DFT results

transition-state theory on r2SCAN+rVV10 (no better than guessing on published processes) run on pair of bare Co(0001) and, as its reference, amorphous SiO2 with 4.1 OH/nm², initial uptake of tricarbonyl(trimethylenemethane)ruthenium after the inhibitor acetylacetone (enol) (100 Pa; a layer with a one-molecule gap in each cell wherever it stays), under 10 Pa of precursor (remark: this method missed its lab check on sticking probabilities; first steps on ideal surfaces, not a film's selectivity; one patch of a glass that a learned potential made; the reference surface relaxed to a lower form; the slab has a lower form; this approach missed its lab check on selectivity; uptake on Co(0001) may be too high) finished: log10 of the uptake rate on Co(0001) over that on SiO2 (150 °C) = 7.6